Simulation summary

Co5Ni7B4 (P1) by r²SCAN (remark: doubtful: the cells may differ in a second way, such as a distortion that only some of them made, so their differences needn't come from the stated change) -> enthalpy of mixing ΔH_mix from the I-42m end members Ni3B and Co3B 28.09 meV/atom